DFT results

GGA-PBEsol predicts that the band of the antisymmetric C-H stretch of CH3 bonded to N (the 2nd highest in wavenumber of 3 such; 3 modes per cell) at the reacting site after the step Hf-O-H* + SiH(NMe2)3 → Hf-O-SiH(NMe2)2* + HNMe2 (earlier: HfCl4 binds at O-H and loses Cl as HCl, then H2O replaces the grafted group's Cl with OH, releasing HCl (three times)) on α-cristobalite SiO2(101) surface with 4.9 single silanol groups per nm² (supercell cross-section 1.6 nm²) (remark: not checked against measurements; the product may have lower forms; rough, from few k-points) has an in-plane infrared intensity I_x + I_y per cell of 32 km/mol.
rev-vdW-DF2 predicts that the band of the C-C stretch of CH3 bonded to C (mixed with the rock of CH3 bonded to C; antisymmetric N-C stretch of CH2 bonded to C and N; the higher in wavenumber of 2 such; one mode per cell) at the reacting site before the step O-H* + O-SiH2(NEt2)* → (O)2SiH2* + HNEt2 (earlier: SiH2(NEt2)2 binds at O-H and loses NEt2 as HNEt2) on OH-terminated amorphous InGaZnO4 (6.9 OH nm⁻²) (supercell cross-section 1.2 nm²) (remark: not checked against measurements; one small patch, and a learned potential made the glass) has an IR intensity per cell with the field normal to the surface of 1.8 km/mol.
GGA-PBEsol gives the band of the antisymmetric Hf-N stretch of NH2 bonded to Hf (2 modes per cell) at the reacting site before the step N-H* + N-Hf(NH2)3* → (N)2Hf(NH2)2* + NH3 (earlier: HfCl4 binds at N-H and loses Cl as HCl, then NH3 replaces the grafted group's Cl with NH2, releasing HCl (three times)) on β-Si3N4(0001) with 6.0 NH2 and 6.0 NH per nm² (1.5 nm² cell) (remark: not checked against measurements; less sure, as it couples to atoms that were held) an IR intensity per cell with the field normal to the surface of 8.4 km/mol.
r2SCAN+rVV10 gives the band of the umbrella of CH3 bonded to Si (one mode per cell) at the reacting site before the step SiH2CH3* → SiH* + CH4(g) (at two bonded surface atoms (Si-SiH2CH3 and Si-H)) on Si(110) with adsorbed H covering the rest of the surface (supercell cross-section 1.3 nm²) (remark: not checked against measurements) an IR intensity per cell with the field normal to the surface of 3.6 km/mol.